- Hf3Zr2C4N (R-3m), P-for-N substitution, 1 in every 4 substituted: MACE-MPA-0 (machine-learned potential) ΔE_sub 2.39 eV
- K2NaIrH6 (Fm-3m), Ti-for-Ir substitution, 1 in every 4 substituted: MS2 (remark: doubtful: it includes the strain energy of another functional's geometry) ΔE_sub 1.41 eV
- molybdenum monophosphide (P3m1), Br-for-P substitution, 1 in every 18 substituted: PET-MAD-S 1.6 (machine-learned potential) ΔE_sub 3.63 eV
- In2Al2As3Sb (P3m1), Bi-for-Sb substitution, 1 in every 4 substituted: AM05 (remark: doubtful: it includes the strain energy of another functional's geometry) ΔE_sub 0.51 eV
- B11 TiAu (P4/nmm), Rh substituting for Au, 1 in 16: r2SCAN ΔE_sub -0.15 eV
- LaIr (P63/mmc), Ba substituting for La, 1 in 16: BEEF-vdW (remark: doubtful: it includes the strain energy of another functional's geometry) ΔE_sub 1.61 eV
- InGa5N5As (Cm), Zn substituting for Ga (site 2 of 5), 1 in 15: r2SCAN (remark: doubtful) ΔE_sub 0.26 eV
- A15 Nb3Au, Sc-for-Au substitution, 1 in every 8 substituted: r2SCAN+SOC ΔE_sub 1.03 eV